Calculated properties

Sn$_2$ZrRuO$_6$ in #160 by DFT (PBE) -> density of states within about 0.4 eV of the Fermi level 0.343 states/eV per atom, largest spin moment on one atom 1.344 μB
ordered In$_{0.75}$Al$_{0.25}$As$_{0.5}$P$_{0.5}$ in #8, 2:2 superlattice by revPBE -> volume 27 Å³/atom
PbSnSeS in #123 by DFT (PBEsol) -> formation energy -0.5 eV/atom
HfSSe, 2D sheet, parallel bilayer, S-on-S stacking by PBE+D3(BJ) -> lattice constant a 3.663 Å, mean distance to the nearest neighbour 2.582 Å, height between the outermost atoms 8.988 Å, spacing of the two layers' centres 5.953 Å
ordered In$_{0.25}$Ga$_{0.5}$Al$_{0.25}$As$_{0.5}$P$_{0.5}$ in #6, 3:3 superlattice by HSE06@PBE -> theoretical band gap 1.3 eV
ordered WS$_{1.5}$Se$_{0.5}$ in #156 by PBE+D3(BJ) -> volume 18 Å³/atom
YScIn$_2$N$_4$ in #8 by r2SCAN meta-GGA -> formation energy -1.0 eV/atom
Bi2SeTe2, sheet, two layers, parallel, Te over Se by PBE+D3(BJ) -> lattice constant a 4.275 Å, mean distance to the nearest neighbour 3.049 Å, height between the outermost atoms 17.18 Å, spacing of the two layers' centres 9.941 Å
FePtPdNi in #47 by EAM (force field) -> bulk modulus 194 GPa
MnFeW$_2$Si$_4$ in #26, 2:2 superlattice by DFT (PBEsol) -> density 9.411 g/cm³, mean distance to the nearest neighbour 2.394 Å, lattice constant a 3.925 Å, lattice constant b 6.141 Å, lattice constant c 8.650 Å, mean distance from Mn to its 7 nearest neighbours 2.486 Å
PbSnSTe in Pmm2 by DFT (PBE) -> volume 32 Å³/atom
Ga2Al2SiCO2 in P3m1, 2 + 2 superlattice by MACE-MPA-0 (machine-learned potential) (remark: doubtful: it relaxed to a cell whose proportions differ from the given one's by over 8%) -> volume 14 Å³/atom